Simulation summary

N2 adsorbed on the clean Rh(111) surface, non-dissociative adsorption, θ = 1.01 nm⁻² by r²SCAN+rVV10 => net Bader charge of the adsorbate -0.18 e, work function change upon adsorption 0.01 eV
(111) γ-surface point halfway along 1/6[11-2] in a random fcc Al0.833Mg0.167 alloy, neglecting segregation by r2SCAN (remark: rough) => dilatation normal to the fault 0.09 angstrom
NbSi2(10-12) slab with one Ni atom substituted at the Nb site 4.1 Å below its Si-terminated surface by BEEF-vdW on rescaled rev-vdW-DF2 geometries (remark: the same calculation in rev-vdW-DF2 missed its lab check on pure metals) => substitution energy E_sub (Ni from FM bulk Ni, Nb to bulk Nb) 2.35 eV
amorphous Ta2O5 surface bearing 4.7 OH groups per nm², reaction [C5H7O2]* + Ru(EtCp)2 → EtCp* + [C5H7O2]Ru(EtCp)* (Ru(EtCp)2 = bis(ethylcyclopentadienyl)ruthenium) at a full inhibitor layer of acetylacetone (enol) (bound by Hacac + OH* → C5H7O2* + H2O; 3.1 per nm²), A = 1.27 nm², P = 10 Pa by transition-state theory on rev-vdW-DF2//r²SCAN+rVV10 (remark: not checked against measurements; a higher saddle may lie on the way; crowded by its periodic images; from a constrained structure, not a true saddle; one patch of a glass that a learned potential made; the constraint may raise the top; the product can fall back, so it assumes a further step that takes 1 s; the slab has a lower form; with estimated vibrations) => log10 of net reaction events per site per second at 150 °C, disregarding competing reactions -47.5, log10 of net reaction events per site per second at 250 °C, disregarding competing reactions -41.4, log10 of net reaction events per site per second at 350 °C, disregarding competing reactions -37.2
the reaction Ta((CH3)3CNH)(NH)* → Ta((CH3)3CNH2)N* on N-terminated ε-TaN(10-11) by optB88-vdW//rev-vdW-DF2 (remark: the same calculation in rev-vdW-DF2 missed its lab check) => E_TS − E_IS, with the adsorbed reactant as initial state 1.86 eV
clean Ir(111), B atom (bonded to 3 H, and to 3 Ir of the surface) of intact adsorbed BH3, areal coverage of 0.98 per square nanometer by PBEsol ΔSCF on r²SCAN+rVV10 geometries (remark: not checked against measurements; at best metastable, as a reacted form is lower) => B 1s BE shift from B with 3 bonded H neighbors in BH3 vapor (WF of the adsorbate-free surface added) -3.21 eV
IrAl (CsCl prototype), Σ3 (111)[1-10] symmetric tilt grain boundary, S on Ir site, substituted for the most compressed Ir atom, one solute atom per 0.62 nm² of grain boundary by r2SCAN (remark: not checked against measurements; the solute relaxes over 1 Å off that site) => bulk-to-segregation-site energy difference for the solute, substitutional in bulk IrAl as reference (negative = exothermic segregation) -1.36 eV
orthorhombic nickel monosilicide (Pnma), N interstitial migration, path: the lowest for long-range travel along one line by PBEsol (remark: not checked against measurements) => E_m 0.80 eV
D022 tantalum trialuminide, tetragonal D0_22-ordered, space group I4/mmm (No. 139) by TASK (remark: not checked against measurements) => ρ₀λ product along a (constant mean free path approximation) 69.1 ×10⁻¹⁶ Ω m², c-axis ρ₀λ figure of merit in the constant-mean-free-path approximation 54.8 ×10⁻¹⁶ Ω m², (ρ₀λ)_avg, average over transport directions, constant mean free path 63.5 ×10⁻¹⁶ Ω m²
Si0.5Ge0.5(100), with OH on each dimer's Si and H on its Ge, on alternate sides of the row, etch step (*Ge)(*GeH)(*Si)Si(OH) + HF(g) → (*Ge)(*Si)SiF(OH) + *GeH2 (HF breaking the Si-Ge dimer bond), at the Si that starts bonded to O at 1.66, Si at 2.36, Ge at 2.40 and Ge at 2.46 Å, whose 2.46 Å bond breaks, 1.22 nm² cell by r²SCAN+rVV10 (remark: its k-points omit Γ, so the gap may be too wide; one random arrangement of the alloy) => highest occupied level of the slab relative to the vacuum level before reaction -4.72 eV, vacuum-referenced lowest unoccupied eigenvalue of the slab prior to the step -3.24 eV
the reaction H2* → 2 H* on Ru(0001) precovered with 5.9 I per nm², 1.02 nm² cell by harmonic transition-state theory on rev-vdW-DF2 (remark: this method missed its lab check on clean surfaces' barriers) => lg(k_fwd/s⁻¹) at 200 °C 13.0, lg(k_fwd/s⁻¹) at 300 °C 13.0, lg(k_fwd/s⁻¹) at 400 °C 13.1, common logarithm of the rate constant of the back reaction in s⁻¹ per site, at 300 °C and unit coverages 11.6, decadic logarithm of the reactive sticking coefficient at 300 °C in the absence of blocking by the layer 0.0
Mo on S's site in free-standing monolayer MoS2 (2H) under 4% biaxial tension by HSE06 (remark: the spin is unsure; may be a broken-symmetry spin state; such sites, shapes and spins missed their lab check) => total spin magnetisation (q = -1) 3 μ_B
(101) surface of α-cristobalite SiO2 with an areal chlorine density of 4.9 nm⁻², reaction aniline → NHPh* + H* (by N-H scission, opening one of the surface's Si-O bonds), lateral cell area: 1.63 nm² by rev-vdW-DF2//r²SCAN+rVV10 (remark: not checked against measurements) => ΔE_r for forming the adsorbed products from the non-interacting reactants 0.76 eV
wurtzite AlN co-doped with Ca (8.33% of cation sites) and Si (8.33% of cation sites), -3% biaxially strained (0001) film, disorder represented by a single Al40Ca4Si4N48 SQS, concerted polarization flip through the flat-layered hexagonal structure by r²SCAN+rVV10 => volume per cation at the transition state 20.60 Å3, c/a at the transition state 1.682, calculated band gap (at the transition state) 2.76 eV
tricarbonyl(1,3-cyclohexadiene)ruthenium adsorbed on Mo(110), with half a layer of O in threefold hollows (2×1), coverage 0.89 per nm², reacted: split into RuC8H8O2 (on Mo and O) and CO (on Mo), 3 Ru-C bonds opened by r²SCAN+rVV10 (remark: not checked against measurements; other products may be lower) => reactive adsorption energy from the gas (negative if exothermic) -2.03 eV
indium zinc oxide (amorphous, 5 In per 1 Zn), In atom (neighbours O at 2.06, 2.07, 2.13 and 2.16 Å; H at 1.83 Å; nearest metal Zn at 3.04 Å; 1.83 Å from the defect) at an O vacancy holding two H (charge 0; as two H on metals; the missing O was bonded to 3 In; nearest metals In at 2.0 Å, In at 2.1 Å, In at 2.3 Å, In at 2.8 Å and In at 3.3 Å) by HSE06 on r²SCAN geometries (remark: such values missed their lab check, which had only other elements; a learned potential made the glass) => ¹¹⁵In C_Q 304 MHz, electric-field-gradient (EFG) asymmetry η 0.68
the gas-phase protolysis SiHCl3 + (CH3)3CNH2 → SiCl3NHC(CH3)3 + H2 by transition-state theory with Eckart tunneling on ωB97M-V//ωB97X-D3(BJ) (remark: this method missed its lab check on rates) => log10 per-collision reaction probability (HPL, 100 °C) -25.0, log10 per-collision reaction probability (HPL, 200 °C) -21.2, log10 per-collision reaction probability (HPL, 300 °C) -18.6, log10 per-collision reaction probability (HPL, 400 °C) -16.8
tetragonal (P42/nmc) ZrO2 with Sc on 6.25% of the cation sites and compensating vacancies on 1.56% of the O sites, clamped to the polar phase's (001) plane at -2% biaxial strain, in its own lowest orientation, one quasi-random Zr30Sc2O63 cell by r²SCAN+rVV10 (remark: this method missed its lab check) => ΔE vs. polar Pca21 film -1.3 meV per formula unit
single Zr adatom on suspended graphene containing a triple vacancy by RPBE on r²SCAN+rVV10 geometries (remark: the same calculation in r2SCAN+rVV10 missed its lab check) => binding strength at the deepest site, measured from the isolated atom (positive if bound) 7.90 eV, relative energy of the permeation transition state (reference: isolated atom) -7.80 eV, ΔE at the most stable site, relative to an adatom on the defect-free sheet -6.51 eV, E_TS for penetration vs. adatom on the pristine sheet -6.41 eV
amorphous In-Ga-Zn-O (In:Ga:Zn = 1:1:2), Ga atom (bonded to 4 O; 3.62 Å from the defect) at interstitial H (charge +1; as a hydroxyl; nearest metals Ga at 2.4 Å, Zn at 2.5 Å, Ga at 3.2 Å, In at 3.3 Å and In at 3.6 Å) by HSE06 on r²SCAN geometries (remark: such values missed their lab check; a learned potential made the glass) => nuclear quadrupole coupling constant C_Q of ⁷¹Ga -14.2 MHz
vapor-phase conversion of TaBr5 and CH3 into TaBr4 and CH3Br by an abstraction mechanism by ωB97X-D3(BJ) => partial atomic charge (Hirshfeld) on Ta in product 1 0.42 e, C-Br distance (new bond, second product) 1.93 angstrom, BO_Mayer(C–Br) of the new bond in product 2 1.00, Hirshfeld charge on C in the second product -0.10 e
gaseous (CF3)2CHOH, name: hexafluoroisopropanol by ωB97M-V//ωB97X-D3(BJ) => ΔE for cation relaxation from the neutral equilibrium structure -0.79 eV
one Pt atom on substrate-free graphene with a V_6 hole (one C6 ring removed) and one F attached to each of its 6 rim atoms by HSE06+rVV10 on r²SCAN+rVV10 geometries (remark: the same calculation in r2SCAN+rVV10 missed its lab check; a lower state that displaces an atom of the sheet isn't counted) => binding strength at the deepest site, measured from the isolated atom (positive if bound) 2.03 eV, ΔE at the most stable site, relative to an adatom on the defect-free sheet -0.43 eV
amorphous HfO2 surface bearing 6.7 OH groups per nm², reaction O-H* + GeH4 → O-GeH3* + H2, A = 1.19 nm², P = 10 Pa by transition-state theory on HSE06-D3(BJ)//r²SCAN+rVV10 (remark: r2SCAN+rVV10 missed its lab check on sticking probabilities; one patch of a glass that a learned potential made) => Arrhenius E_a of the reaction from the adsorbed state at 250 °C 1.55 eV, log10[k(250 °C)/s⁻¹] for the adsorbed precursor state reacting -4.6, log10 k_r (reverse reaction, k_r in s⁻¹) at 250 °C -0.1, lg of the reactive collision probability at the surface at 250 °C -14.6